Computed values

a-SiO₂ with 4.1 F atoms/nm², etch step (*O)SiF3 + HF(g) + HF(g) → *OH + HF(g) + SiF4(g) (HF breaking the last Si-O back bond, with a second HF as the proton's relay; once the site has reacted with 1 HF), Si center with bond distances of 1.56, 1.57 and 1.57 Å to F and 1.61 Å to O before reaction, 1.61 Å bond cleaved, 1.45 nm² simulation cell; r2SCAN+rVV10 (remark: one patch of a glass that a learned potential made; one site of one small amorphous model; the surface is metastable, as it has a lower form); dipole change Δμ per cell along the outward surface normal (TS minus starting surface): 0.09 e Å; dipole moment change Δμz per cell (z pointing out of the surface, after minus before the step, any volatile product removed): 0.42 e Å